DFT results

* Fe1 Ir3 Ru1, (001)-cut slab, about 10 Å thick (on the ordered crystal's own axes): DFT (PBEsol) calculated bandgap 0.00 eV
* C2 Cr1 Ta1 V1(11$\bar{2}$0) surface (R3m), 5.9 Å film: hybrid DFT (HSE06) calculated bandgap 0.00 eV
* Al4 Rh5 Zr1(110) surface (P4/mmm), 8.4 Å film: hybrid DFT (HSE06) calculated bandgap 0.00 eV
* Mg6SeS5 (Pm): DSH calculated bandgap 5.00 eV
* ordered CaMg$_5$Al$_{0.5}$InGa$_{0.5}$ (C2): HISS calculated bandgap 0.00 eV
* Be4Sn4P4BiSb3 (P1): HSE12 calculated bandgap 0.78 eV
* Cu1 Fe1 Nb3 (Fmmm): DFT (PBEsol) calculated bandgap 0.00 eV
* Hf1 N1 Ti2(100) surface (Cmmm), 9.1 Å film: DFT (PBEsol) calculated bandgap 0.00 eV
* ordered Sb$_2$SSe$_{0.5}$Te$_{1.5}$ (Cm), nanosheet, 3 layers: GAM calculated bandgap 0.00 eV
* Cu8 In1 (Immm): BLYP calculated bandgap 0.00 eV
* CmCl$_3$(0001) surface (P6$_3$/m), 4.1 Å film: HISS calculated bandgap 6.93 eV
* In3 Pt2, (0001)-cut slab, about 11 Å thick, with Zn for the outermost In: DFT (r2SCAN) calculated bandgap 0.00 eV
* Cu1 Pt1 Sc1(100) surface (I4mm), 8.4 Å film: DFT (r2SCAN) calculated bandgap 0.00 eV
* F6 Mn2 Sr1 (C2/m): DFT (PBEsol) (remark: not the ground state) calculated bandgap 1.82 eV
* Ba1 In2 Y1(110) surface (P4/mmm), 11.0 Å film: r2SCAN+SOC calculated bandgap 0.00 eV
* Ga4 Sc1 Ti2 (I4/mmm): HISS calculated bandgap 0.00 eV